Simulation summary

the reaction Ru(cymene)(chd)* + O* → Ru(cyclo[CH2CHCHCHCHCH])(cymene)* + OH* on Ru(0001) precovered with 7.5 O per nm², 1.59 nm² cell, chd: 1,3-cyclohexadiene, cymene: p-cymene by r2SCAN+rVV10//rev-vdW-DF2 (remark: the same calculation in rev-vdW-DF2 missed its lab check on clean surfaces' barriers; it binds differently on the clean surface; the clean surface's cell may differ in width) -> transition-state energy relative to that on the clean surface, both referenced to the gas phase 0.16 eV
w-AlN, Ni_Al center, charge +1, spin 1, about C3v symmetry, nucleus: Al with 4 N at 1.88 to 1.90 Å, 3.14 Å from the atom with the most spin, mean of 6 alike by r2SCAN on HSE06 geometries (remark: may be spin-contaminated; the isotropic part lacks core polarization) -> isotropic hyperfine parameter a for ²⁷Al 2.16 MHz, axial part b of the aluminum-27 hyperfine interaction (A∥ = A_iso + 2b) 0.99 MHz
MgCl2(10-14), reaction Mg(PF3)* + 2 Cl* → Mg vacancy + MgCl2(PF3)(g) at a top Mg atom (originally bonded to 5 Cl), 1.56 nm² cell by r2SCAN+rVV10 (remark: not checked against measurements) -> energy to desorb the etch product 3.44 eV
wet-etch step in which HF in water breaks the Ga-P bond of the GaP cluster model Ga(OH)2(H2O)-PH2, adduct-free direct pathway, 1 M etchant, 3 added explicit waters by ωB97M-V/C-PCM//B3LYP-D4 (remark: this method missed its lab check; the metal has fewer neighbors than in many solids, so may react far more easily than its film; the metal may hold too few waters; ωB97M-V's barriers on metals are below measured ones) -> activation free energy at 25 °C (largest rise from the reactants or any earlier minimum, on or off the pathway) 84.7 kJ/mol, log10 of the reaction rate per bond in 1/s from the Eyring equation at 25 °C with 1 M etchant -2.0
a-In-Zn-O (cation ratio In:Zn = 1:2), O atom (neighbours Zn at 1.92 Å (which has 4 O), Zn at 1.94 Å (4 O), In at 2.15 Å (6 O)), quenched, defect-free, sample ID 7, 1 eV broadening applied, energy calibrant: measured ZnO peak by r2SCAN with half a core hole (remark: not checked against measurements; a learned potential made the glass) -> σ_peak (O K-edge absorption, 1st of 4 peaks) 0.95 Mb, maximum cross-section σ_max of O K-edge absorption peak 2 of 4 0.82 Mb, O K-edge absorption cross section at the 3rd of 4 peaks 0.80 Mb, maximum cross-section of the 4th of 4 peaks in the O K-edge absorption spectrum 0.51 Mb
bare monoclinic HfO2(001), Cl atom (in AlCl2; bonded to Al, and to Hf of the surface) of reacted AlCl3 (split into AlCl2 (on Hf and O) and Cl (on Hf)), coverage 0.95 per nm² by r2SCAN ΔSCF on r2SCAN+rVV10 geometries (remark: its lab check passed, but had no case like this; the surface is metastable, as it has a lower form; other products may be lower) -> BE(Cl 2p3/2) relative to E_vac of the surface prior to adsorption (single-line experimental calibration) 204.41 eV
cubic CaF2 (Fm-3m, cubic), interstitial Hf diffusion, path: the lowest for long-range travel, charge +2 by DFT (r2SCAN) (remark: a rival form or path lies close; the supercell may bias an open shell's anisotropy; not checked against measurements) -> migration energy Em at ΔV/V0 = -1.5% (hydrostatic) 2.910 eV, migration energy Em at ΔV/V0 = +1.5% (hydrostatic) 2.723 eV, diffusion barrier with -2% equibiaxial strain applied in the (001) plane (most favourable orientation) 2.842 eV, diffusion barrier with +2% equibiaxial strain applied in the (001) plane (most favourable orientation) 2.472 eV, lowest migration barrier over all orientations with uniaxial stress along [110] giving -1% strain 2.747 eV, lowest migration barrier over all orientations with uniaxial stress along [110] giving +1% strain 2.728 eV
CF2 adsorbed on hydroxylated MgO(111), with 13.1 bridging OH per nm², coverage 1.09 per nm², reacted: split into CHOF (with OH from the surface, unbound) and F (on Mg), 1 C-F bond opened by rev-vdW-DF2//r2SCAN+rVV10 (remark: not checked against measurements; other products may be lower) -> adsorption energy of the reacted state relative to the gas-phase molecule (negative if exothermic) -2.41 eV
zircon-type HfSiO4, (Al_Si + H_i) complex, minimum-energy configuration at every charge state by hybrid DFT (HSE06) (remark: the pair may not be bound; not checked against measurements) -> formation enthalpy change ΔHf of the defect (q = -2, EF = E_VBM) at -1.5% hydrostatic volumetric strain 194 meV, formation enthalpy change ΔHf of the defect (q = -2, EF = E_VBM) at +1.5% hydrostatic volumetric strain -200 meV, strain-induced shift in formation energy under -2% in-plane biaxial strain on (001), q = -2, EF = E_VBM 74 meV, strain-induced shift in formation energy under +2% in-plane biaxial strain on (001), q = -2, EF = E_VBM -92 meV, strain-induced shift in formation energy for the lowest-energy defect orientation, uniaxial stress along [100], -1% strain, q = -2, EF = E_VBM 5 meV, strain-induced shift in formation energy for the lowest-energy defect orientation, uniaxial stress along [100], +1% strain, q = -2, EF = E_VBM -34 meV
Rh-on-Rh(100) thermal ALD (precursor: Rh(EtCp)(1,3-CHD), reactant: NH3), doses: 10 Pa for 2 s then 100 Pa for 10 s, with 5 s purges, chd: 1,3-cyclohexadiene by a mean-field microkinetic model on optB88-vdW//rev-vdW-DF2 (worse than guessing on published processes) (remark: this model missed its lab check; the model has no sink for the precursor's carbon, so any that stays limits growth; saturation is unsure, as dense layers rebuild the surface; no growth of Rh, with solid C favoured; that may be false, as this functional puts deposition too far uphill) -> net Rh GPC at 100 °C 0.00 atoms/nm², net Rh GPC at 200 °C 0.00 atoms/nm², net Rh GPC at 300 °C 0.00 atoms/nm², net Rh GPC at 400 °C 0.014 atoms/nm²
hexagonal TaN (P-6m2, hexagonal), freestanding 1.3-nm-thick (0001)-oriented thin film, 9 atomic layers thick, Ta-terminated top and bottom, top side covered with 6.7 ordered N adatoms per nm² by DFT (r2SCAN) (remark: not checked against measurements; for the clean film: magnetic here, unlike the bulk, perhaps spuriously; for the clean film: not relaxed again in its lowest spin state) -> energy of adsorption per nitrogen atom from 1/2 N2, negative when bound, neglecting zero-point vibrations -2.58 eV
clean silicon (111) surface with a 2×2 array of adatoms, reaction SbCl3(g) → SbCl2* + Cl* (dissociative adsorption; SbCl2 goes to the Si rest atom and Cl to the Si adatom) at an adatom and the nearest rest atom (bare Si and bare Si), periodic surface cell, 1.54 nm² by rev-vdW-DF2//r2SCAN+rVV10 (remark: not checked against measurements; other bonds change too) -> E(product) − E(separated reactants) -1.88 eV